With transition-state theory on rev-vdW-DF2//r2SCAN+rVV10 (no better than guessing on published processes), we obtain for the initial uptake of MoOCl4 with no inhibitor on bare Mo(110) versus 4H-SiC(0001), with one H on each top Si atom (under 10 Pa of precursor) (remark: this method missed its lab check on sticking probabilities; first steps on ideal surfaces, not a film's selectivity; this approach missed its lab check on selectivity; uptake on Mo(110) may be too high) a log10 of the uptake rate on Mo(110) over that on H-terminated SiC (250 °C) of 16.7.